DFT results

At the DFT (PBEsol) level, GaNi₂Eu (P6₃/mmc) shows a transverse wave speed c_T in a polycrystalline solid of 2.135 km/s and a Debye temperature Θ_D from the average sound velocity of 273.5 K.

According to r2SCAN meta-GGA, GaFe₄Pt₄ (I4/mmm) has a transverse wave speed c_T in a polycrystalline solid of 2.045 km/s and a Debye temperature Θ_D from the average sound velocity of 285.5 K.

At the DFT (PBEsol) level, Fe₅ZrSc₄ (P4/mmm) shows a transverse wave speed c_T in a polycrystalline solid of 2.955 km/s and a Debye temperature Θ_D from the average sound velocity of 401.2 K.

According to r2SCAN meta-GGA, MgCd5S6 (C222) has a transverse wave speed c_T in a polycrystalline solid of 2.018 km/s and a Debye temperature Θ_D from the average sound velocity of 231.8 K.

At the PET-OMat-S (machine-learned potential) level, ScTaPd6 (Cmmm) shows a transverse wave speed c_T in a polycrystalline solid of 2.744 km/s and a Debye temperature Θ_D from the average sound velocity of 363.3 K.

At the r2SCAN meta-GGA level, Fe₆BGe₂ (P-62m) shows a transverse wave speed c_T in a polycrystalline solid of 3.258 km/s and a Debye temperature Θ_D from the average sound velocity of 481.5 K.

At the r2SCAN meta-GGA level, Ba₁₀N₄SeS₃ (P1) shows a transverse wave speed c_T in a polycrystalline solid of 1.672 km/s and a Debye temperature Θ_D from the average sound velocity of 177.3 K.

At the DFT (PBEsol) level, Ni₂Pt₂CoMn (P2/m) shows a transverse wave speed c_T in a polycrystalline solid of 2.605 km/s and a Debye temperature Θ_D from the average sound velocity of 374.0 K.

According to r2SCAN meta-GGA, RuGe (P6/mmm) (on the lattice of FeGe) has a transverse wave speed c_T in a polycrystalline solid of 2.752 km/s and a Debye temperature Θ_D from the average sound velocity of 377.4 K.

According to vdW-DF2, Cd₆SSeTe₄ (Cm) has a transverse wave speed c_T in a polycrystalline solid of 1.274 km/s and a Debye temperature Θ_D from the average sound velocity of 127.5 K.

At the r2SCAN meta-GGA level, AlCsTe₂ (C2/c) shows a transverse wave speed c_T in a polycrystalline solid of 1.187 km/s and a Debye temperature Θ_D from the average sound velocity of 113.2 K.

According to DFT (PBEsol), RhRuZrMg (P-43m) has a transverse wave speed c_T in a polycrystalline solid of 3.018 km/s and a Debye temperature Θ_D from the average sound velocity of 399.1 K.